Zr₂CaBaO₆ (100) (space group #44), thickness t = 8.8 Å
functional: AM05
calculated lowest direct bandgap: 3.557 eV